At the r2SCAN+rVV10 level, a monoclinic HfTe3(10-1)/hexagonal SrTa4O11(11-20) stack shows a shortest interatomic distance across the interface of 1.95 angstrom.

According to r2SCAN+rVV10, a hexagonal Ti(0001)/hexagonal ZnO(11-20) stack has a shortest interatomic distance across the interface of 1.94 angstrom and an interface dipole potential step ΔV of 0.226 eV.